When a Ge-on-Ga substitution in GaNiTi4N2 (P-6m2, hexagonal) (1 in 4) is calculated with DFT (r2SCAN), the lattice constant a is 2.968 Å, the lattice constant c is 12.91 Å, the mean distance from the doped site to its 12 nearest neighbours is 2.856 Å and the change in volume per atom is -0.281 %.
When litharge (lead monoxide) is calculated with r2SCAN+D3(BJ), the lattice constant a is 3.992 Å. Experiment gives it a = 3.96 Å (litharge (red, α, B10 type)).
When SnSi4 (I-4m2) is calculated with DFT (r2SCAN), the lattice constant a is 3.999 Å and the lattice constant c is 28.48 Å.
When W substituting for Nb in NbSe2Cl2 (P-1) (1 in 6) is calculated with r2SCAN+D3(BJ), the lattice constant a is 6.261 Å, the lattice constant b is 6.535 Å, the lattice constant c is 7.219 Å, the mean distance from the doped site to its 9 nearest neighbours is 2.599 Å and the change in volume per atom is -1.352 %.
We ran hybrid DFT (HSE06) on C substituting for O in α-cristobalite SiO2 (P41212) (3.12% C) and found that its lattice constant a is 5.094 Å, its lattice constant c is 7.132 Å, its mean distance from the doped site to its 2 nearest neighbours is 1.797 Å and its change in volume per atom is 1.980 %.
When Cd4Zn2S5Te (Cm) is calculated with DFT (r2SCAN), the lattice constant a is 21.42 Å, the lattice constant b is 4.090 Å and the lattice constant c is 6.769 Å.
We ran r2SCAN+D3(BJ) on a P-on-Se substitution in SnHf2S5Se (P3m1, trigonal) (1 in 4) and found that its lattice constant a is 3.644 Å, its lattice constant c is 17.74 Å, its mean distance from the doped site to its 3 nearest neighbours is 2.566 Å and its change in volume per atom is -1.064 %.
When a H-on-O substitution (site 2 of 3) in Fe2K6O5 (Cm, monoclinic) (1 in 10) is calculated with hybrid DFT (HSE06), the lattice constant a is 6.997 Å, the lattice constant b is 11.37 Å, the lattice constant c is 6.696 Å, the mean distance from the doped site to its nearest neighbour is 1.940 Å and the change in volume per atom is 0.588 %.
We ran DFT (r2SCAN) on a Hf-on-Pd substitution in orthorhombic palladium diselenide (1 in 8) and found that its lattice constant a is 6.271 Å, its lattice constant b is 6.277 Å, its lattice constant c is 6.270 Å, its mean distance from the doped site to its 6 nearest neighbours is 2.669 Å and its change in volume per atom is 1.776 %.
We ran DFT (r2SCAN) on an Os-on-Fe substitution in FeSi2 (iron disilicide) (P4/mmm, tetragonal) (1 in 8) and found that its lattice constant a is 2.713 Å, its lattice constant c is 5.116 Å, its mean distance from the doped site to its 8 nearest neighbours is 2.445 Å and its change in volume per atom is 2.583 %.
We ran DFT (r2SCAN) on a Pb-on-Ti substitution in B11 AgTi (P4/nmm, tetragonal) (1 in 16) and found that its lattice constant a is 2.906 Å, its lattice constant c is 8.215 Å, its mean distance from the doped site to its 12 nearest neighbours is 2.930 Å and its change in volume per atom is 1.207 %.
When an Al-on-Co substitution in CoRuMg2Sb2 (C2/c, monoclinic) (1 in 4) is calculated with DFT (r2SCAN), the lattice constant a is 8.597 Å, the lattice constant b is 12.58 Å, the lattice constant c is 5.964 Å, the mean distance from the doped site to its 12 nearest neighbours is 2.881 Å and the change in volume per atom is 2.449 %.
We ran DFT (r2SCAN) on an As-on-Sn substitution in Sn4AgAu (C2/m, monoclinic) (1 in 16) and found that its lattice constant a is 6.847 Å, its lattice constant b is 6.646 Å, its lattice constant c is 6.711 Å, its mean distance from the doped site to its 10 nearest neighbours is 3.214 Å and its change in volume per atom is -0.768 %.
When RbCaCl3 (rubidium calcium trichloride) (P4/mbm, tetragonal) is calculated with hybrid DFT (HSE06), the lattice constant a is 7.497 Å, the lattice constant c is 5.473 Å, the density is 2.504 g/cm³, the mean distance to the nearest neighbour is 2.862 Å and the shortest distance between two atoms is 2.725 Å.
We ran DFT (r2SCAN) on Cs2TlVSe4 (I-42m) and found that its lattice constant a is 8.604 Å and its lattice constant c is 7.785 Å.
When H3GaNF3 (C2) is calculated with hybrid DFT (HSE06), the lattice constant a is 5.465 Å, the lattice constant b is 9.931 Å and the lattice constant c is 5.470 Å.
When a Pd-on-Ni substitution (8-fold site) in TiNi3Y2Ge4 (P-4m2, tetragonal) (1 in 12) is calculated with DFT (r2SCAN), the lattice constant a is 4.030 Å, the lattice constant c is 10.30 Å, the mean distance from the doped site to its 8 nearest neighbours is 2.747 Å and the change in volume per atom is 0.706 %.
When HfBe2 (P6/mmm, hexagonal) is calculated with DFT (r2SCAN), the lattice constant a is 3.775 Å, the lattice constant c is 3.168 Å, the density is 8.345 g/cm³, the mean distance to the nearest neighbour is 2.351 Å and the shortest distance between two atoms is 2.180 Å. In the lab, it shows a = 3.788, c = 3.168 Å (AlB2 type) and a density of 8.322 g/cm³ (X-ray density).
When Pt substituting for Rh in Mg2RhBiO6 (R3) (1 in 4) is calculated with DFT (r2SCAN), the lattice constant a is 5.284 Å, the lattice constant c is 14.11 Å, the mean distance from the doped site to its 6 nearest neighbours is 2.021 Å and the change in volume per atom is 0.984 %.
When a Na-on-vanadium substitution in LuVO4 (lutetium vanadate) (C2/c, monoclinic) (1 in 4) is calculated with hybrid DFT (HSE06), the lattice constant a is 5.108 Å, the lattice constant c is 11.13 Å, the mean distance from the doped site to its 4 nearest neighbours is 2.148 Å and the change in volume per atom is 6.359 %.
When AlIn2ScO6 (R3, rhombohedral) is calculated with DFT (r2SCAN), the lattice constant a is 5.283 Å and the lattice constant c is 14.09 Å.
We ran DFT (r2SCAN) on a Ni-on-Co substitution in Ga5CoU (P4/mmm, tetragonal) (1 in 4) and found that its lattice constant a is 4.202 Å, its lattice constant c is 6.645 Å, its mean distance from the doped site to its 8 nearest neighbours is 2.473 Å and its change in volume per atom is 0.283 %.
When an Al-on-Ge substitution in GaNaGeS4 (I-4, tetragonal) (1 in 4) is calculated with DFT (r2SCAN), the lattice constant a is 6.211 Å, the lattice constant c is 8.829 Å, the mean distance from the doped site to its 4 nearest neighbours is 2.249 Å and the change in volume per atom is 0.440 %.
We ran DFT (r2SCAN) on AlIn6P5Sb2 (R3m, rhombohedral) and found that its lattice constant a is 4.255 Å and its lattice constant c is 73.60 Å.